We ran DFT (r2SCAN) on Sc6As3P2S [C2/m] and found that its single-crystal elastic constant C46 is -7.9 GPa.
When intermetallic ThIrGa [P-62m] is calculated with DFT (r2SCAN), the ε_2 at 0.5 eV excluding the intraband (Drude) term is 72, the ε_2 at 0.75 eV excluding the intraband (Drude) term is 50, the ε_2 at 1 eV excluding the intraband (Drude) term is 36, the ε_2 at 1.25 eV excluding the intraband (Drude) term is 28, the ε_2 at 1.5 eV excluding the intraband (Drude) term is 25 and the ε_2 at 2 eV excluding the intraband (Drude) term is 19.
When C16H18O8Zn [C2] is calculated with r²SCAN+rVV10, the electron DOS effective mass is 6.5 m₀, the effective density of states in the conduction band at room temperature is 4.2e+20 cm⁻³, the energy separation between the two lowest conduction bands is 0.08 eV, the m_h is 6.5 m₀, the DOS effective mass m*_DOS (holes) is 9.3 m₀ and the effective density of states in the valence band at room temperature is 7.2e+20 cm⁻³.
We ran r²SCAN+rVV10 on the 99Ru Mössbauer spectrum of RuOF2 [Immm] and found that its Ru Mössbauer isomer shift with respect to ruthenium metal is -0.38 mm/s, its Ru quadrupole interaction eQV_zz is -0.85 mm/s, its EFG V_zz (Ru) is -10.9 ×10²¹ V/m² and its EFG asymmetry (Ru) is 0.20.
We ran r²SCAN+rVV10 shifted to the HSE06 gap on potassium silver neptunium telluride (KAgNpTe3) [Cmcm] and found that its n_∞ is 2.89, its electronic part of the relative permittivity (ε_el) is 8.32, its RI at 589 nm is 3.05, its long-wavelength birefringence is 0.352, its 589 nm birefringence is 0.547 and its direct absorption edge (α = 1 μm⁻¹) is 1.54 eV.
When intermetallic MnFe3Al2 [Cmmm] is calculated with DFT (r2SCAN), the real part of the relative permittivity at 633 nm is -5.0 and the imaginary relative permittivity (2nk) at 633 nm is 20.
When Cd2MnSbO6 [C2/m] is calculated with r²SCAN+U, the hole eff. mass (b direction) is 5.1 m₀ and the valence-band hole effective mass at an angle of 5° to a is 7.4 m₀.
When Bi3AsTe3S3 [R3m] is calculated with r²SCAN+rVV10, the bismuth 6s occupation number per atom is 2.0, the barycentre of the filled part of the Bi 6s band referenced to the valence band edge E_v is -10.48 eV, the bismuth 6p occupation number per atom is 2.4, the arsenic 4s occupation number per atom is 1.9, the barycentre of the filled part of the As 4s band referenced to the valence band edge E_v is -10.59 eV and the arsenic 4p occupation number per atom is 2.8.
When Sc6MgSn [P4/mmm] is calculated with DFT (r2SCAN) (remark: metallic, and in good metals electrons carry most of the heat), the B/G ratio is 1.56, the compressional wave velocity is 5.55 km/s, the v_t is 3.26 km/s, the Debye sound velocity v_D is 3.61 km/s, the Debye temperature T_D is 375 K and the minimum lattice thermal conductivity is 0.82 W/m-K.
We ran DFT (r2SCAN) on YPt2Ga [P63/mmc] and found that its single-crystal elastic constant C11 is 211 GPa, its single-crystal elastic constant C12 is 139 GPa, its single-crystal elastic constant C13 is 95.0 GPa, its single-crystal elastic constant C33 is 197 GPa and its single-crystal elastic constant C44 is 54.1 GPa.
We ran DFT (r2SCAN) on Ag5CuF6 [P-1] and found that its nearest-neighbour Cu–F distance is 1.91 angstrom and its nearest-neighbour Ag–F distance is 2.30 angstrom.
When LiSrB9O15 [R3c] is calculated with r²SCAN+SOC, the VB spin splitting is 0.00 meV and the spin splitting of the conduction band is 0.00 meV.
When lanthanum silver nitride (La2AgN) [Cmcm] is calculated with DFT (r2SCAN), the lanthanum 5d density of states at the Fermi energy per eV per lanthanum atom is 0.90, the lanthanum 4f density of states at the Fermi energy per eV per lanthanum atom is 0.11, the silver 4d density of states at the Fermi energy per eV per silver atom is 0.037 and the nitrogen 2p density of states at the Fermi energy per eV per nitrogen atom is 0.11.
We ran DFT (r2SCAN) on intermetallic MgIn [R-3m] and found that its CIELAB lightness L* is 89, its CIELAB red-green coordinate a* is -6, its yellowness (b*) is -6 and its chroma C* is 9.
When lutetium zirconium fluoride (LuZrF7) [P21] is calculated with DFT (r2SCAN), the lutetium 5d occupation number per atom is 0.9, the barycentre of the filled part of the Lu 5d band referenced to the valence band edge E_v is -2.87 eV, the lutetium 4f occupation number per atom is 14, the barycentre of the filled part of the Lu 4f band referenced to the valence band edge E_v is -0.28 eV, the zirconium 4d occupation number per atom is 1.5 and the barycentre of the filled part of the Zr 4d band referenced to the valence band edge E_v is -3.26 eV.
When silver bismuth tin selenide (Ag2BiSnSe4) [R3m] is calculated with DFT (r2SCAN), the centre of gravity of the occupied Sn 5s states with respect to the Fermi energy is -5.99 eV, the tin 5p occupation number per atom is 1.8, the selenium 4p occupation number per atom is 4.6 and the centre of gravity of the occupied Se 4p states with respect to the Fermi energy is -2.90 eV.
We ran hybrid DFT (HSE06) on barium tin sulfide (BaSn2S4) [Pnma] and found that its calculated smallest direct band-gap energy E_g,dir is 2.16 eV, its bandgap calculated with spin–orbit coupling (SOC) is 2.03 eV and its calculated E_g^dir (with SOC) is 2.15 eV.
We ran DFT (r2SCAN) on intermetallic Sc3PdAl3Sn2 [P-62m] and found that its ΔH_f is -0.69 eV per atom.
We ran DFT (r2SCAN) on lithium barium technetium oxide (LiBa3TcO6) [C2/c] and found that its Θ_CW is 30 K.
When ordered Ag7In0.5Al0.5 [Amm2] is calculated with DFT (r2SCAN), the plasma frequency ω_p is 7.18 eV, the Fermi-surface rms average of v_F is 10.9 ×10⁵ m/s, the product of resistivity and mean free path is 11.4 ×10⁻¹⁶ Ω m², the minimum plasma frequency is 6.67 eV, the ħω_p (max) is 7.47 eV and the resistivity scaling figure of merit ρλ for the best axis is 10.4 ×10⁻¹⁶ Ω m².
We ran DFT (r2SCAN) on YPdCuZn [R3m] and found that its bare Drude plasma energy is 5.93 eV, its minimum unscreened ħω_p over polarizations is 4.10 eV, its lowest volume plasmon energy E_p is 12.63 eV, its plasmonic quality factor −ε_1/ε_2 at 633 nm is 0.66, its solar absorptance of an opaque sample is 32 % and its fraction of daylight transmitted by a 10-nm-thick film is 40 %.
We ran DFT (r2SCAN) on intermetallic Co2ZnGa [P4/mmm] and found that its cobalt 3d density of states at the Fermi energy per eV per cobalt atom is 0.89, its zinc 3d density of states at the Fermi energy per eV per zinc atom is 0.029, its gallium 4s density of states at the Fermi energy per eV per gallium atom is 0.015 and its gallium 4p density of states at the Fermi energy per eV per gallium atom is 0.14.
When CaPd4Si3 [P4/mmm] is calculated with DFT (r2SCAN), the shortest Si–Si bond length is 2.39 angstrom, the nearest-neighbour Pd–Si distance is 2.43 angstrom and the nearest-neighbour Ca–Si distance is 3.14 angstrom.
We ran DFT (r2SCAN) on intermetallic MgNi3In2 [P6/mmm] and found that its electronic density of states at the Fermi level N(E_F) is 0.44 per eV per atom.